| Compound | Functional | Remark | Cahill-Pohl minimum thermal conductivity at 300 K [W/(m K)] | Cahill-Pohl minimum thermal conductivity at high temperature [W/(m K)] | Longitudinal speed of sound [km/s] | Transverse speed of sound [km/s] |
|---|---|---|---|---|---|---|
| non-crystalline 47.1Ta2O5·44.1SiO2·8.8TeO2 | r2SCAN+rVV10 | a learned potential made the glass | 0.76 | 0.82 | 4.03 | 2.34 |
| non-crystalline 70.1TiO2·29.9Bi2O3 | r2SCAN+rVV10 | a learned potential made the glass | 0.75 | 0.81 | 4.10 | 2.16 |
| amorphous Hf56Si26La18 oxide | r2SCAN+rVV10 | a learned potential made the glass | 0.85 | 0.94 | 4.65 | 2.40 |
| non-crystalline 32.5Al2O3·30.1Ta2O5·29.3ZrO2·8.1SiO2 | r2SCAN+rVV10 | a learned potential made the glass | 0.99 | 1.1 | 5.17 | 2.81 |
| amorphous Hf60Sr33Ti7 oxide | r2SCAN+rVV10 | a learned potential made the glass | 0.79 | 0.85 | 4.41 | 2.29 |
| non-crystalline 83.5Ga2O3·16.5MgO | r2SCAN+rVV10 | a learned potential made the glass | 1.1 | 1.2 | 5.68 | 2.99 |
| non-crystalline 47.1In2O3·29.4SiO2·23.5ZnO | r2SCAN+rVV10 | a learned potential made the glass | 0.92 | 1.0 | 5.02 | 2.53 |
| non-crystalline Si0.67Al0.33O0.976N0.573 | r2SCAN+rVV10 | a learned potential made the glass | 1.4 | 1.9 | 8.13 | 4.64 |
| non-crystalline 31.8Bi2O3·23.3La2O3·29.5WO3·15.5TeO2 | r2SCAN+rVV10 | a learned potential made the glass | 0.49 | 0.51 | 2.92 | 1.57 |
| non-crystalline Hf0.57Al0.43O1.343N0.295 | r2SCAN+rVV10 | a learned potential made the glass | 1.0 | 1.2 | 5.36 | 2.87 |
| non-crystalline 71.8SiO2·19.2Al2O3·9B2O3 | r2SCAN+rVV10 | a learned potential made the glass | 1.1 | 1.3 | 6.03 | 3.54 |
| amorphous Si67H25C8 at 2.216 g/cm³ | r2SCAN+rVV10 | a learned potential made the glass; the alloy has partly unmixed | 1.2 | 1.5 | 7.52 | 4.28 |
| amorphous Zn74W20In6 oxide | r2SCAN+rVV10 | a learned potential made the glass | 0.75 | 0.80 | 4.01 | 2.03 |
| non-crystalline Ge34As21Se45 | r2SCAN+rVV10 | a learned potential made the glass; its conductivities tend to be high | 0.32 | 0.32 | 2.55 | 1.40 |
| non-crystalline Si0.84Ca0.16O1.384N0.304 | r2SCAN+rVV10 | a learned potential made the glass | 1.1 | 1.3 | 6.43 | 3.70 |
| non-crystalline Si28C61N5H6 (ρ = 2.060 g/cm³) | r2SCAN+rVV10 | a learned potential made the glass | 1.4 | 2.0 | 8.96 | 5.30 |
| non-crystalline 53HfO2·34ZrO2·13TiO2 | r2SCAN+rVV10 | a learned potential made the glass | 0.96 | 1.1 | 5.06 | 2.60 |
| non-crystalline 57.1SnO2·33GeO2·9.9In2O3 | r2SCAN+rVV10 | a learned potential made the glass | 0.96 | 1.1 | 5.12 | 2.68 |
| non-crystalline Si0.9Zr0.1O1.455N0.364 | r2SCAN+rVV10 | a learned potential made the glass | 1.1 | 1.4 | 6.42 | 3.75 |
| non-crystalline 54La2O3·46Al2O3 | r2SCAN+rVV10 | a learned potential made the glass | 0.87 | 0.96 | 5.06 | 2.61 |
| non-crystalline 48.1Al2O3·19.3SiO2·17.8HfO2·14.8SrO | r2SCAN+rVV10 | a learned potential made the glass | 1.1 | 1.4 | 6.24 | 3.39 |
| non-crystalline 96.9ZrO2·3.1Sc2O3 | r2SCAN+rVV10 | a learned potential made the glass | 1.1 | 1.3 | 6.00 | 3.09 |
| amorphous C83H17 at 1.867 g/cm³ | r2SCAN+rVV10 | a learned potential made the glass | 1.7 | 2.8 | 10.2 | 5.82 |
| non-crystalline Si8Te52S40 | r2SCAN+rVV10 | a learned potential made the glass; its conductivities tend to be high | 0.27 | 0.27 | 2.32 | 1.27 |
| non-crystalline 88.9HfO2·11.1Ta2O5 | r2SCAN+rVV10 | a learned potential made the glass | 0.87 | 0.95 | 4.47 | 2.38 |
| non-crystalline 79Ta2O5·14La2O3·7Al2O3 | r2SCAN+rVV10 | a learned potential made the glass | 0.73 | 0.78 | 3.98 | 2.14 |
| amorphous Sb27Ge8Se57Te8 | r2SCAN+rVV10 | a learned potential made the glass; its conductivities tend to be high | 0.25 | 0.26 | 2.21 | 1.19 |
| amorphous Hf79Zr21 oxynitride with 7% N | r2SCAN+rVV10 | a learned potential made the glass | 0.93 | 1.0 | 4.90 | 2.52 |
| non-crystalline Si79B10N11 (ρ = 2.330 g/cm³) | r2SCAN+rVV10 | a learned potential made the glass | 1.1 | 1.4 | 7.93 | 4.61 |
| non-crystalline Ge17Se55S28 | r2SCAN+rVV10 | a learned potential made the glass; its conductivities tend to be high | 0.24 | 0.25 | 2.08 | 1.09 |
| non-crystalline 44.4ZrO2·16La2O3·32.1SiO2·7.4Al2O3 | r2SCAN+rVV10 | a learned potential made the glass | 0.95 | 1.1 | 5.39 | 2.80 |
| non-crystalline Ag5Se95 | r2SCAN+rVV10 | a learned potential made the glass; its conductivities tend to be high | 0.25 | 0.26 | 2.12 | 1.14 |